compound, space group, case, functional, remark, result
"Ge(100)-2×1:H, with a single H on every dimer atom", -, "reaction SiH3Me → SiH2Me* + H* (SiH3Me = methylsilane), surface cell area 1.28 nm², p = 10 Pa", transition-state theory on r²SCAN+rVV10, "this method missed its lab check on sticking probabilities; the product can fall back, so it assumes a further step that takes 1 s; with estimated vibrations", "log10(net TOF / s⁻¹) at 150 °C, without competing reactions -18.0; log10(net TOF / s⁻¹) at 250 °C, without competing reactions -14.2; log10(net TOF / s⁻¹) at 350 °C, without competing reactions -11.6; log10(net TOF / s⁻¹) at 450 °C, without competing reactions -10.2"
H-elimination step cyclo[CH2CH2CH2CH2CH2CH2CH2CH]* → cyclo[CH2CH2CH2CH2CH2CH2CHCH]* + H* on an Rh(111) slab, -, -, optB88-vdW//rev-vdW-DF2, not checked against measurements, "reaction energy relative to isolated adsorbed species, without coadsorbate interactions -0.51 eV"
boron nitride (BN), "F-43m, #216", "C_N-Va_N pair, most stable geometry for each charge state", DD-r²SCAN, not checked against measurements, "E(+/0) - E_VBM 1.81 eV; d(ET − EV)/dp, +1/0 level -17 meV/GPa; pressure derivative of the (+1/0) level depth below the conduction-band minimum 21 meV/GPa"
"AlN(0001), with NH2 on three in four of the top Al atoms and NH3 on the rest", -, "reaction N-H* + HfCp2Cl2 → N-Hf(C5H5)Cl2* + CpH (with that N pulled off the surface, so that the unit has no bond to the surface; HfCp2Cl2 = dichlorobis(cyclopentadienyl)hafnium), 1.00 nm² cell", r²SCAN+rVV10, this method missed its lab check on barriers; a higher saddle may lie on the way; a lower path may exist; the polar slab has an unscreened field, Ea from the adsorbed state 3.09 eV; transition-state energy relative to the separated reactants 2.33 eV
CuAl, "C2/m, #12", "point defect Co_Al, Al sublattice 4i, first neighbor Cu, first-neighbor distance 2.50 Å, cell choice β = 125°", RPBE + defect scattering theory, not checked against measurements; the functionals differ widely, orientationally averaged specific residual resistivity (dilute limit) 17.1 μΩ cm per at.%
an isolated pair of neutral Ga and Bi atoms, -, "lowest electronic state found, head-on collision, by centre-of-mass energy", scalar-relativistic MP2, "not checked against measurements; lacks spin-orbit coupling, which matters here", minimum interatomic separation R_min in a collision at 1 eV 1.984 Å; minimum interatomic separation R_min in a collision at 3 eV 1.863 Å; minimum interatomic separation R_min in a collision at 10 eV 1.658 Å; minimum interatomic separation R_min in a collision at 30 eV 1.427 Å; minimum interatomic separation R_min in a collision at 100 eV 1.162 Å
atomic H adsorbed on bare GaP(110), -, coverage 0.80 per nm², r²SCAN+rVV10, "the gap nearly closes, so it's sensitive to the cell and method", "slab deformation energy 0.49 eV; interaction energy (E_int) of the distorted fragments, adsorbate and surface -2.23 eV; nonlocal dispersion contribution to the adsorption energy -0.04 eV; ΔZPE of adsorption 0.22 eV; highest harmonic vibrational frequency of the adsorbate 2377 cm^-1"
rhombohedral bismuth telluride, "R-3m, #166", "point defect As_Bi, using elemental reference phases for the atomic chemical potentials", rev-vdW-DF2 with HSE06 band edges, not checked against measurements, defect formation energy E^f for a mid-gap Fermi level 0.63 eV; thermodynamically stable charge state at EF = E_VBM + Eg/2 0.00 e